HSE06 hybrid DFT predicts that missing O atom with H added, near the boundary of amorphous La$_{2}$O$_{3}$ on amorphous SiO$_{2}$ (1.6 Å into the amorphous SiO2 from interface 1) (remark: one site in one model; a metastable level; this method missed its lab check) has a transition level above valence band of amorphous La2O3 (0/-1) of 2.81 eV.